Calculated properties

Q: What does optB88-vdW give for Hf3Mn2Pd (P4/mmm) (remark: doubtful: it includes the strain energy of another functional's geometry)?
A: The E_f is -0.43 eV/atom.

Q: What does DFT-r2SCAN give for SrBaHf2O6 (P4/mmm, tetragonal)?
A: The E_f is -3.74 eV/atom.